When zinc platinum oxide (ZnPtO<sub>2</sub>) in P3m1 is calculated with r²SCAN, the mass density is 9.80 g cm⁻³, the energy relative to competing phases is 111 meV/atom, the atomization energy per atom is 4.18 eV/atom and the total DOS at the Fermi energy is 0.17 per eV per atom.

We ran r²SCAN on ScTaCo<sub>6</sub> intermetallic in Fm-3m and found that its mass density is 9.86 g cm⁻³, its energy relative to competing phases is 132 meV/atom, its atomization energy per atom is 5.07 eV/atom and its total DOS at the Fermi energy is 1.03 per eV per atom.